crystal; space group; case; functional; computed bandgap [eV]
ScGeTe; #129; (100) surface, 17.2 Å film; HSEsol; 0.00
Sr2CN2F2; #164; (11-20) surface, 4.0 Å film; DFT-HSE06; 4.06
MgSn4ZnO6; #8; two-dimensional (2D) nanosheet, 1 layer; MS0; 2.65
Mg2Pd10Al3Ga; #38; -; DFT-PBEsol; 0.00